Calculations on an As_Te center (site 4 of 6) in trigonal BeHg2Te3 (P3m1) (1 out of 24) with HSE06 yield a computed width of the largest electronic gap close to EF of 0.515 eV and a computed E_LUMO − E_HOMO of 0.000 eV. With AM05, we obtain for a (0001) film of Mn2Bi3 (about 9 Å thick, with Re for the outermost Mn) a computed band gap Eg of 0.00 eV. Calculations on cubic Co4InS8 (F-43m) with r²SCAN (remark: doubtful: it includes the strain energy of another functional's geometry) yield an enthalpy of formation of -0.48 eV per atom. With evGW0@r2SCAN, we obtain for triclinic Y6Mn2Al2PS13 (P1) (remark: not the ground state; doubtful) a computed width of the largest electronic gap close to EF of 1.383 eV and a computed E_LUMO − E_HOMO of 0.970 eV. With OFR2, we obtain for hexagonal Mg4IrRhSn2 (P-6m2) an electronic density of states near the Fermi level (within about 0.4 eV) of 0.399 states/eV per atom. With PBEsol, we obtain for a Mn_Co center (next to 4 Co and 8 Ni) in tetragonal WCo3Ni4 (I4/mmm) (1 out of 12) a substitution energy E_sub of -0.20 eV. With HISS, we obtain for monoclinic Zr2Ti3Ge4 (P21/c) an electronic density of states near the Fermi level (within about 0.4 eV) of 0.453 states/eV per atom. Calculations on a P_As center (site 2 of 6) in trigonal InAl2As3 (P3m1) (1 out of 24) with HSE06 yield a computed width of the largest electronic gap close to EF of 1.660 eV and a computed E_LUMO − E_HOMO of 1.660 eV. Calculations on the (100) surface plane of tetragonal YFe4Ge2 (P42/mnm) (slab thickness = 7.1 Å) with PET-OMat-S (machine-learned potential) yield a surface energy γ of 1.66 J/m². Calculations on orthorhombic LaIrIn2 (Cmcm) with HSE06 (remark: doubtful: it includes the strain energy of another functional's geometry) yield an enthalpy of formation of -0.71 eV per atom. With HSE12s, we obtain for tetragonal Ti2CuSn (P4/mmm) an electronic density of states near the Fermi level (within about 0.4 eV) of 0.703 states/eV per atom. With r2SCAN+D4, we obtain for an As_Se center in orthorhombic ordered AgTe0.5SSe0.5 (Cmc21) (1 out of 4) a computed width of the largest electronic gap close to EF of 0.734 eV and a computed E_LUMO − E_HOMO of 0.000 eV.